First-principles data

* the reaction Mo(NH)Br3* + H* → Mo(NH)Br2* + HBr* on Mo/N-terminated β-Mo2N(001): rev-vdW-DF2 (remark: this method puts whole depositions too far uphill; the program warned about an electronic state) reaction energy (each species adsorbed separately) 2.19 eV
* alpha-quartz SiO2 in P3221, P on O's site, in the growth that favours it most, with chemical potentials relative to the elements of -0.11 eV for P and -4.41 eV for O: r2SCAN with HSE06 band edges (remark: not converged with the cell's size; an unsure finite-size correction; not checked against measurements) formation energy with Fermi level at valence band top (charge +4) -2.85 eV, formation energy with Fermi level at valence band top (charge +3) -2.51 eV, formation energy with Fermi level at valence band top (charge +2) -1.55 eV
* ZnGaInO$_{4}$ in P2/m, vacancy–W defect pair (VGa–WIn), cation-ordered cell, minimum-energy defect configuration for every charge state: HSEsol (remark: the supercell may bias an open shell's anisotropy; not checked against measurements) lowest principal value of the elastic dipole (positive if it expands the crystal) (charge +2, Fermi level at the valence band top) -1.3 eV, middle principal value of the elastic dipole (positive if it expands the crystal) (charge +2, Fermi level at the valence band top) 2.4 eV, highest principal value of the elastic dipole (positive if it expands the crystal) (charge +2, Fermi level at the valence band top) 9.6 eV
* aqueous conversion of [Cu(CH3O3S)(H2O)3] (tetrahedral, singlet, ligand bound by 1 sulfuryl O) to [Cu(CH3O3S)(H2O)2] (T-shaped, singlet, ligand bound by 1 sulfuryl O), balanced by liquid water; ligand, in any protonation state: methanesulfonate: ωB97M-V/SMD//B3LYP-D4 with 12 explicit outer waters and a learned potential's vibrations (remark: not checked against measurements; unsure by about 10 kJ/mol) standard Gibbs energy change at 25 °C 14.0 kJ/mol
* bare (111)-oriented iridium surface, surface Ir atom (bonded to H and 9 Ir; level with the adsorbate-free surface's top heavy atom; one of 2 alike) beside reacted SiH(NMe2)3 (split into C6H18N3Si (on Ir) and H (on Ir)), adsorption density 0.98 nm⁻²: r2SCAN+rVV10 (remark: other products may be lower) bond length Ir-H 1.88 Å, shortest bond length Ir-Ir 2.65 Å, longest bond length Ir-Ir 2.78 Å
* TiN in Fm-3m, in compression along [111], other stresses relaxed: r2SCAN meta-GGA true compressive stress (at 21% compressive strain) 71.4 GPa, true compressive stress (at 22% compressive strain) 69.1 GPa
* gaseous SbOF⁻, doublet, anion of: fluorooxoantimony: ωB97X-D3(BJ) Sb-O distance 1.840 Å, Sb-F distance 2.009 Å, F-Sb-O angle 103 degrees
* Pb$_{2}$Y in Cmcm, after r2SCAN structural relaxation, unit cell with c < a < b: HSE06 + Boltzmann transport with a constant relaxation time (remark: the same calculation in r2SCAN missed its lab check on Hall coefficients for a constant mean free path; a component's sign depends on the scattering that is assumed) ordinary weak-field Hall coefficient at 295 K (negative if electron-like) (field along a) -0.878 ×10⁻¹⁰ m³/C, ordinary weak-field Hall coefficient at 295 K (negative if electron-like) (field along b) -1.79 ×10⁻¹⁰ m³/C, ordinary weak-field Hall coefficient at 295 K (negative if electron-like) (field along c) -2.65 ×10⁻¹⁰ m³/C, ordinary weak-field Hall coefficient at 295 K (negative if electron-like) (averaged over directions) -1.77 ×10⁻¹⁰ m³/C
* BN in F-43m, Zn on B's site, in its lowest form at each charge: HSE06 hybrid DFT (remark: a charge isn't stable at this strain; not checked against measurements) change in formation energy at +2% biaxial strain in the (001) plane in the most favourable orientation (charge +1, Fermi level at the valence band top) -648 meV
* Si, substitutional I (ISi): DD-RSH-CAM zero phonon line (electron capture at charge +2) 0.75 eV, relaxation energy (electron capture at charge +2) 0.04 eV, emission peak if radiative (electron capture at charge +2) 0.70 eV, emission width at 300 K (electron capture at charge +2) 0.11 eV
* β-Si$_{3}$N$_{4}$(0001) with 6.0 OH/nm² and 6.0 NH/nm², reaction N-H* + MoOF4 → N-MoOF3* + HF, lateral cell area: 1.50 nm²: r2SCAN+rVV10 (remark: this method missed its lab check on barriers; a lower path may exist; includes a surface proton's move; the slab has a lower form) activation barrier (from the adsorbed state) 2.22 eV
* ScAl$_{3}$ in Pm$\bar{3}$m, isolated 0.71 nm thick (111) slab, thickness: 3 atomic layers, top-side adsorbate: ordered N at 3.5 atoms/nm², temperature: 300 K, transport direction: [10$\bar{1}$]: RPBE on rescaled r2SCAN geometries (remark: not checked against measurements) ballistic conductance per width (Fermi level shifted by -0.2 eV) 3.88 G₀/nm, ballistic conductance per width (Fermi level shifted by -0.1 eV) 3.55 G₀/nm, ballistic conductance per width (Fermi level shifted by +0.1 eV) 3.01 G₀/nm, ballistic conductance per width (Fermi level shifted by +0.2 eV) 3.48 G₀/nm
* In interstitial in a-TiN, seeded in the largest open-volume sites and relaxed, site-averaged: RPBE on r2SCAN geometries (remark: not checked against measurements; a learned potential made the glass; the glass settled further at some sites) solution energy (against bulk In) 1.58 eV
* isolated neutral P–Zr atom pair, pair energy minus the sum of the isolated-atom energies, lowest state found: scalar-relativistic Hartree-Fock (remark: not checked against measurements) interaction energy (0.5 Å apart) 1170.8 eV, interaction energy (0.6 Å apart) 664.0 eV, interaction energy (0.7 Å apart) 412.4 eV, interaction energy (0.8 Å apart) 271.5 eV, interaction energy (0.9 Å apart) 180.3 eV, interaction energy (1 Å apart) 118.5 eV
* a-HfO$_{2}$ (6.7 OH/nm²), reaction Hf(NMe2)4 → HfC8H24N4(H)* (in which the surface's O-H bond parts, with what it took from the surface in brackets; Hf(NMe2)4 = tetrakis(dimethylamido)hafnium) at a full inhibitor layer of trimethoxy(phenyl)silane (bound by SiPh(OMe)3 + H* → SiC8H11O2* + CH4O; 2.5 per nm²), cell footprint 1.19 nm², gas pressure set to 10 Pa: transition-state theory on optB88-vdW//r2SCAN+rVV10 (remark: not checked against measurements; a surface atom is drawn up, over an unknown barrier; an unconfirmed saddle; one patch of a glass that a learned potential made; with estimated vibrations) Arrhenius activation energy of the reaction from the adsorbed state (250 °C) 1.66 eV, log10 of the rate constant of the reaction from the adsorbed state in s⁻¹ (250 °C) -6.1, log10 of the forward rate per site in s⁻¹, ignoring the reverse reaction (250 °C) -13.6
* α-In$_{2}$Se$_{3}$ bilayer whose upper layer (4-fold side up) shifts laterally from BaCcB to CbAaC over an AbBcA lower layer (4-fold side down), 0.5 GPa pressure applied perpendicular to the layers, first letter is the lowest site, anion sites in capitals: optB86b-vdW (remark: the same calculation in r2SCAN+rVV10 missed its lab check; a layer's own planes slip at some shifts, so it may keep its form only by symmetry; sensitive to the choice of valence shells) width of a shear domain wall (Frenkel-Kontorova model) 2.85 nm
* hydroxylated monoclinic ZrO2(-111), with 4.5 bridging OH per nm², reaction C2H5O* → C2H4 + O* + H* at a full inhibitor layer of ethanol (bound by EtOH + OH* → C2H5O* + H2O; 4.5 per nm²), 1.33 nm² cell: transition-state theory on r2SCAN+rVV10 (remark: this method missed its lab check on layers' densities and losses) log10 of the rate constant of desorption of the gaseous product in s⁻¹ (250 °C) 12.9
* bcc Mo(110) / 7.2 Cl atoms per nm² / hcp Ru(0001) junction, bottom layer named first, 14:15 surface-cell coincidence, residual strain ≤ 1.4%, close-packed rows at 11° to those of the preceding crystal: r2SCAN + Landauer transport (remark: this method missed its lab check on sharp joins of pure metals; an idealized interface; a lower structure may exist) specific resistance 1.59 fΩ m², mean electron reflection probability (incident from the lower Mo) 63.3 %, mean electron reflection probability (incident from the upper Ru) 74.1 %, Landauer conductance per area 0.4324 ×10¹⁵ S/m²
* reaction of the HfO$_{2}$ model cluster Hf(OH)$_{3}$-OHf(OH)$_{3}$ with HF$_{2}$⁻ and NH$_{4}$⁺ in water that breaks the Hf–O bond, 1 M pre-complexed etchant, +3 explicit H2O, new metal-ligand bond forms first: r2SCAN-D4/SMD//B3LYP-D4 (remark: this method missed its lab check; includes the metal's uptake of water; the metal may hold too few waters; forms with a further bridge, which can be much lower, were left out) Gibbs energy of the reactant complex relative to the separated reactants (25 °C) -82.7 kJ/mol, Gibbs energy of the first transition state relative to the separated reactants (Hf-F forms, 25 °C) -66.9 kJ/mol, Gibbs energy of the intermediate relative to the separated reactants (with the bond whole and a new group other than water on the metal, 25 °C) -160.4 kJ/mol, Gibbs energy of the second transition state relative to the separated reactants (Hf-O breaks, 25 °C) -93.4 kJ/mol, Gibbs energy of the product complex relative to the separated reactants (25 °C) -122.4 kJ/mol
* (100) face of tungsten with one tantalum atom incorporated substitutionally in its first atomic layer: rev-vdW-DF2 (remark: this method missed its lab check on pure metals; a whole plane shifted sideways, so it may depend on the slab's size) substitution energy (Ta taken from solid Ta, W returned to solid W) -0.67 eV, segregation energy (from the like site 4.6 Å deep, negative if this site is favored) -0.41 eV
* amorphous In-Ga-Zn oxide (In:Ga:Zn = 3:1:2), O atom (bonded to 2 In and 1 Ga; 1.69 Å from the defect) at interstitial H (charge -1; as a hydroxyl; nearest metals Zn at 2.3 Å, Ga at 2.4 Å, Zn at 2.7 Å, In at 2.8 Å and Ga at 2.8 Å): r2SCAN meta-GGA (remark: not checked against measurements; a learned potential made the glass; it may ionize in a larger cell; metals trap two of the electrons, and in HSE06 such forms are almost never as stable as charge +1; includes a lasting rearrangement of the glass; without the cell's charged background, about 0.2 eV higher per unit of positive charge; with the core hole its sign may differ) initial-state O 1s binding-energy shift (relative to its element's mean in the defect-free film) 0.12 eV, initial-state O 1s binding-energy shift (relative to the same atom without the defect) 0.31 eV
* bulk SrF2 in Fm-3m, etch reaction SrF2(s) + H2(g) → SrHF(g) + HF(g): ωB97M-V//r2SCAN+rVV10 (remark: only r2SCAN+rVV10 has a lab check's verdict) overall reaction energy per atom removed 6.76 eV
* wurtzite AlN with Dy on 25% of the cation sites, stress-free, one quasi-random Al36Dy12N48 cell, single domain: HSE06 hybrid DFT (remark: the same calculation in r2SCAN+rVV10 missed its lab check) piezoelectric constant d33 11.3 pm/V, piezoelectric constant d31 -4.9 pm/V, piezoelectric constant d15 -4.5 pm/V, piezoelectric constant d33,f of a clamped film (along c) 6.89 pm/V
* hawleyite (CdS), Co in an interstitial position (Co$_\text{i}$), μ$_{i}$ = μ$_{i}$(pure element) for every species: rev-vdW-DF2 with HSE06 band edges (remark: a lower state may be missing; not checked against measurements) formation energy with Fermi level in mid gap 1.65 eV, most stable charge with Fermi level in mid gap 2 e
* a-Al$_{2}$O$_{3}$ on monolayer WSe$_{2}$, O atom (bonded to 3 Al at 1.72 to 1.81 Å; 5.5 Å into the amorphous Al2O3 from the interface) in a stack: HSE06 on HSE06+D3(BJ) geometries (remark: one small model of the interface) intrinsic-atomic-orbital (IAO) charge of O (ground state) -0.91 e
* AlN, Al vacancy (VAl), μ$_{tot}$(q = +1) = 2 μB, μ$_{tot}$(q = 0) = 3 μB: HISS (remark: may be a broken-symmetry spin state; such values missed their lab check) emission width at 0 K (electron capture at charge +1) 0.43 eV, emission width at 0 K (hole capture at charge 0) 0.58 eV
* OH-covered Cu$_{2}$O(100) (5.6 bridging OH per nm²), a model for native Cu oxide, reaction C4H9S* + H2 → BuSH + H* at a full inhibitor layer of butanethiol (bound by BuSH + OH* → C4H9S* + H2O; 5.6 per nm²), lateral cell area: 1.43 nm²: HSE06-D3(BJ)//r2SCAN+rVV10 (remark: r2SCAN+rVV10 missed its lab check on layers' densities and losses; a higher saddle may lie on the way) transition-state energy (relative to the separated reactants) 1.84 eV, largest barrier from a minimum on the path itself 1.39 eV
* reaction W((CH3)3CN)* → W(CH3C(CH2)(CH3)N)* + H* on Si-terminated tetragonal WSi2(112): harmonic transition-state theory on r2SCAN+rVV10//rev-vdW-DF2 (remark: the same calculation in rev-vdW-DF2 missed its lab check on barriers) log10 of the forward rate constant in s⁻¹ (200 °C) -6.5, log10 of the forward rate constant in s⁻¹ (300 °C) -3.3, log10 of the forward rate constant in s⁻¹ (400 °C) -1.0, log10 of the backward rate constant in s⁻¹ (300 °C, per site at unit coverages) -4.9
* Ga$_{2}$O$_{3}$ in the amorphous phase, Ga atom (bonded to 6 O at 1.90 to 2.09 Å) (the lower in coupling of 2 such), non-defective cell, melt-quench realization 1: r2SCAN meta-GGA (remark: such values missed their lab check; a learned potential made the glass) quadrupole coupling C_Q of ⁷¹Ga 7.8 MHz, field-gradient asymmetry η 0.86
* A-type La$_{2}$O$_{3}$, Mn-on-La substitution (MnLa), net spin moment: 3 μB for charge +1, 4 μB for charge 0, metastable defect configuration for charge 0: HSE06 + one-dimensional multiphonon theory (remark: one charge is never the lowest (negative U); from an extrapolated curve; other routes probably dominate; such values missed their lab check badly, and real capture can be far faster) direct multiphonon capture cross-section at 300 K (electron capture at charge +1) 1.6e-21 cm², direct multiphonon capture cross-section at 150 K (electron capture at charge +1) 8.7e-23 cm², direct multiphonon capture cross-section at 450 K (electron capture at charge +1) 2.4e-20 cm², direct multiphonon capture coefficient at 300 K (electron capture at charge +1) 1.8e-14 cm³/s, activation energy of the capture cross-section near 300 K (electron capture at charge +1) 0.16 eV
* amorphous-phase Ru$_{50}$Zr$_{50}$, NM calculation: r2SCAN meta-GGA (remark: not checked against measurements; a learned potential made the glass; rough, from one cell) bulk modulus 170 GPa
* gas-phase dissociative electron attachment e⁻ + ZrCp(NMe2) → Zr(NMe2)⁻ + Cp: ωB97M-V//ωB97X-D3(BJ) (remark: not checked against measurements) thermochemical threshold energy at 0 K 3.95 eV